PET-OMat-S (machine-learned potential) gives Ti3CoS6 (space group #146) (R3 chemical order, 55% hetero-pairs) a volume of 17.5 Å³ per atom. MACE-MPA-0+D3(BJ) (machine-learned potential) predicts that ZrSnO4 (space group #109) has a volume of 12.9 Å³ per atom. PET-OMat-S (machine-learned potential) gives W6Ni7 (space group #166) (+1% biaxial strain parallel to (0001)) a volume of 13.1 Å³ per atom. rVV10 predicts that He (space group #194) (remark: doubtful: two programs disagree under rVV10) has a volume of 12.1 Å³ per atom. r2SCAN predicts that Sr4Ru2CoNiSi4 (space group #39) has a volume of 24.2 Å³ per atom. r2SCAN gives KBiSTe (space group #160) a volume of 32.0 Å³ per atom. BEEF-vdW gives SiSn (space group I-4) a volume of 27.8 Å³ per atom. PBEsol predicts that Ti2VPtN (space group #123) (-1.5% biaxial strain parallel to (110)) has a volume of 12.6 Å³ per atom.